| Compound | System | Theory | Remark | Reacting Ti-O distance at the transition state [Å] | Reacting Cl-Si distance at the transition state [Å] | Reacting Ti-Cl distance at the transition state [Å] | Reacting O-Si distance at the transition state [Å] |
|---|---|---|---|---|---|---|---|
| NH<sub>2</sub>/NH-terminated amorphous Si<sub>3</sub>N<sub>4</sub> (4.3 NH<sub>2</sub>/nm², 4.3 NH/nm²) | reaction [C5H7O2]* + TiCl4 → Cl* + [C5H7O2]TiCl3 at a full inhibitor layer of acetylacetone (enol) (bound by Hacac + NH2* → C5H7O2* + NH3; 3.4 per nm²), less one molecule per cell,, surface cell area 1.16 nm² | r2SCAN+rVV10 | one patch of a glass that a learned potential made; the slab has a lower form | 2.12 | 2.61 | 2.46 | 2.15 |